DFT results

Compound  Space group  Case  Functional  Remark  Result
Zr2CO  R-3m  -  MACE-MPA-0 (machine-learned potential)  -  compression modulus 224 GPa
NiCoRuGe6  C2/m  -  PBE  -  E_f -0.13 eV/atom
Mn3Co  P4/mmm  +2% biaxial strain in the (001) plane  PBE  doubtful  unit-cell parameter a 4.134 Å; c-axis lattice parameter 2.801 Å; crystal density 7.761 g/cc; mean nearest-neighbour (NN) spacing 2.497 Å; shortest Mn nearest-neighbour distance 2.497 Å; longest Mn–neighbour distance in the first coordination sphere 2.497 Å
LaOBiS2  -  two-dimensional crystal  RPBE  -  E_vac − E_VBM 5.14 eV